With r²SCAN+U, we obtain for HgCu3Rb4F12 (Im-3m) a volume of 15 Å³/atom.
With r²SCAN, we obtain for Mn2NbTa3 (P4/mmm) a states at the Fermi level per eV per atom of its element (Ta 5d) of 0.31, a states at the Fermi level per eV per atom of its element (Nb 4d) of 0.71 and a states at the Fermi level per eV per atom of its element (Mn 3d) of 0.31.
Calculations on Au3AgSr2As4 (P-4m2) with r²SCAN yield an interband ε2 (0.5 eV) of 31, an interband ε2 (0.75 eV) of 24, an interband ε2 (1 eV) of 15, an interband ε2 (1.25 eV) of 12, an interband ε2 (1.5 eV) of 14 and an interband ε2 (2 eV) of 11.
Calculations on Zn3Ir (Pmmn) with r²SCAN yield an electrons per atom (filled shells, Ir 5d) of 8.6, a band centre from the Fermi level (filled shells, Ir 5d) of -2.73 eV, an electrons per atom (filled shells, Zn 3d) of 10 and a band centre from the Fermi level (filled shells, Zn 3d) of -7.64 eV.
Calculations on MoInCa2O6 (C2/m) with r²SCAN+U yield a field gradient Vzz (Ca) of -1.87 ×10²¹ V/m², a field gradient's asymmetry (Ca) of 0.34, a quadrupole coupling size (Ca) of 1.85 MHz, a highest NQR line (Ca) of 0.391 MHz, a field gradient Vzz (In) of 9.24 ×10²¹ V/m² and a field gradient's asymmetry (In) of 0.26.
With r²SCAN, we obtain for ScTi2Ru3 (P4/mmm) a mean interband ε2 from 800 to 2500 nm of 13.
Calculations on AgPd2Ca2 (C2/c) with r²SCAN yield a permittivity at 633 nm (ε1) of -4.3 and a permittivity at 633 nm (ε2) of 12.
Calculations on Sn9Au4Ca11 (Cmmm) with r²SCAN yield a plasma frequency of 3.74 eV, a rms Fermi velocity of 6.32 ×10⁵ m/s, a resistivity times mean free path of 24.0 ×10⁻¹⁶ Ω m², a lowest plasma frequency of 1.74 eV, a highest plasma frequency of 5.92 eV and a resistivity times mean free path along best axis of 10.5 ×10⁻¹⁶ Ω m².
Calculations on SnCu3Cs2F12 (P21/c) with r²SCAN yield a mean electron effective mass of 11.00 m_e.
Calculations on Zn3BaGe2 (C2/m) with r²SCAN yield an elastic constant (C11) of 103 GPa, an elastic constant (C12) of 34.1 GPa, an elastic constant (C13) of 38.4 GPa, an elastic constant (C22) of 93.7 GPa, an elastic constant (C23) of 39.6 GPa and an elastic constant (C33) of 87.1 GPa.
With r²SCAN+rVV10, we obtain for GaYBr (P-3m1) a field gradient Vzz (Br) of -2.39 ×10²¹ V/m², a field gradient's asymmetry (Br) of 0.00, a quadrupole coupling size (Br) of 17.9 MHz and a highest NQR line (Br) of 8.94 MHz.
With r²SCAN+rVV10, we obtain for UIn2TlBr8 (P2/m) a states at Fermi level with spin-orbit coupling of 0.39 per eV per atom.